Simulation summary

[r2SCAN meta-GGA] As1 In4 N2 P1 (I-42m, no. 121), Vac_As (q = 0) center, 32 atoms/cell: average outward movement of the atoms coordinating the defect site = -0.217 Å, largest atomic shift in the host crystal = 0.240 Å